DFT results

Calculations on CaPtBi2 (P-6m2) with PBEsol (remark: doubtful: the cell and its end members may not have kept one structure) yield a mixing enthalpy with respect to P63/mmc CaBi and P63/mmc PtBi of 159.4 meV per atom.